Calculated properties

Compound, Symmetry, Method, Result
NiRhBi6, #12, r2SCAN+rVV10, mean Bader charge on nickel atoms -0.24 e; mean Bader charge on rhodium atoms -0.58 e; mean Bader charge on bismuth atoms 0.14 e
hexagonal ZrP, P63/mmc, r²SCAN, mean Bader charge on zirconium atoms 1.72 e; mean Bader charge on phosphorus atoms -1.72 e